Br2 adsorbed on TiN(111), with a full layer of NH in the places of the next N, coverage 1.08 per nm², reacted: split into Br (on Ti) and Br (unbound), 1 Br-Br bond opened; vdW-DF2 (remark: an idealized termination); length of the shortest adsorbate-to-surface Br-Ti bond 2.39 Å
Si-terminated TiSi(210) (lattice constants b < c < a) with adsorbed SiBr4; rev-vdW-DF2; d(Br_ads–Ti_surf), shortest 2.76 Å; longest Br-Si bond length in the adsorbate 2.29 Å